Calculated properties

compound	symmetry	case	method	remark	result
tetragonal Ta2MoZn	P4/mmm	Ga_Zn defect, sublattice concentration 1/8	DFT-PBEsol	-	average DOS within approximately ±0.4 eV of the Fermi level 0.481 states/eV per atom
monoclinic YAg7Al5	C2	Ge_Al defect (next to 6 Ag and 4 Al), sublattice concentration 1/10	optB88-vdW	-	average DOS within approximately ±0.4 eV of the Fermi level 0.312 states/eV per atom
NbW2Mo	F-43m	Ta substituting for W (next to 4 Mo and 4 W), 1 in 16	r2SCAN+SOC	doubtful	average DOS within approximately ±0.4 eV of the Fermi level 0.470 states/eV per atom
orthorhombic Au7InSn2Sb2	Fmmm	Ag_Au defect (6-fold site), sublattice concentration 1/14	r2SCAN+SOC	doubtful: it includes the strain energy of another functional's geometry	energy of substitution 0.59 eV
monoclinic ordered Sc0.125In0.875N	C2/m	C_N defect (site 1 of 4), sublattice concentration 1/16	DFT-HSE06	-	theoretical largest spacing between adjacent energy levels near the Fermi level 0.264 eV; theoretical occupied-unoccupied gap 0.000 eV; largest single-site spin moment (m_max) 0.244 μB
orthorhombic Tl2PdClBr3	Amm2	(010) face, 20.2 Å slab	optB88-vdW	-	ionization potential (IP) 5.27 eV
tetragonal Ca5PdAg4	P4/mmm	(101) face, 3.5 Å slab	DFT-PBEsol	-	surface energy 0.88 J/m²
rhombohedral CuNO3 (cuprous nitrate)	R-3c	-	DFT-PBEsol	-	theoretical largest spacing between adjacent energy levels near the Fermi level 0.318 eV; theoretical occupied-unoccupied gap 0.318 eV
tetragonal SrAc2S2H4	I4/mmm	-	OFR2	-	me* 0.84 m_e
hexagonal HfNi3Ge2	P63/mmc	neutral v_Hf defect, relative to the pure elements, supercell of 36 atoms	BEEF-vdW	doubtful: it includes the strain energy of another functional's geometry	formation energy 2.61 eV
hexagonal KICl2 (potassium iododichloride)	P63/mmc	-	DFT-r2SCAN	-	unit cell dimension a 4.971 Å; lattice constant c 15.56 Å
cubic Pd2AgZn	Fm-3m	Co_Pd defect, sublattice concentration 1/16	DFT-r2SCAN	doubtful: the run may have ended in a false, metastable or unconverged electronic or spin state	⟨dNN⟩ (dopant site, 8-fold coordination) 2.663 Å; volumetric strain based on volume per atom -0.583 %
tetragonal Ta2Co5NiAl4	I4/mmm	-	DFT-PBEsol	-	average DOS within approximately ±0.4 eV of the Fermi level 0.612 states/eV per atom; excess enthalpy over a mechanical mixture of P4/mmm TaCo3Al2 and P4/mmm TaNi3Al2 0.211 meV per atom
NpSi2	C2/c	Ta substituting for Np, 1 in 8	DFT-r2SCAN	-	average DOS within approximately ±0.4 eV of the Fermi level 0.650 states/eV per atom; spin polarization near EF -0.36 %; total spin moment per cell 4.28 μB; largest single-site spin moment (m_max) 3.672 μB
tetragonal MoIr2Co	I4/mmm	(100) face, 3.8 Å slab	DFT-r2SCAN	-	theoretical band-gap energy 0.00 eV
monoclinic K2YSbS4	P2/m	neutral Sb_S defect (next to 2 Sb and 1 Y), 32 atoms/cell	WC	-	total spin moment per cell 0.967 μB; largest single-site spin moment (m_max) 0.237 μB
rhombohedral KYIn2Cl6	R3	-	DFT-r2SCAN	-	unit cell dimension a 7.803 Å; lattice constant c 18.66 Å
Ti3C2O	C2/m	neutral Ti vacancy (site 1 of 2), 36-atom cell, from the pure elements	r2SCAN+D3(BJ)	-	formation energy 4.92 eV
trigonal NaMgCuF6	P312	(11-20) face, 7.7 Å slab	HISS	doubtful: the run may have ended in a false, metastable or unconverged electronic or spin state	ionization potential (IP) 10.64 eV
monoclinic ordered In0.4Al0.6P	C2	(100) face, 4.4 Å slab	HSEsol	-	electron affinity 3.92 eV
YCu2Si2	Fmmm	-	DFT-HSE06	-	cell volume per atom 15.7 Å³ per atom
orthorhombic LaPS	Pnma	Sb_P defect, sublattice concentration 1/8	PET-OMat-S (machine-learned potential)	-	energy of substitution 0.47 eV
monoclinic Hf2Zr2SnS10	C2/m	-	rVV10	-	incompressibility 38 GPa
In5PAs4	Imm2	(010) surface, 10.7 Å film	r2SCAN+D3(BJ)	-	ionization potential (IP) 5.15 eV